compound; symmetry; case; theory; remark; m_loc(Au), q = +2, PAW-sphere projection [μB]; m_loc(Au), q = 0, PAW-sphere projection [μB]; m_loc(Au), q = -2, PAW-sphere projection [μB]
orthorhombic Si₂CN₄; Aea2; Si-site Au (Au_Si); DFT-r2SCAN; "the spin is unsure; this charge state isn't settled"; 0.30; 0.22; 0.40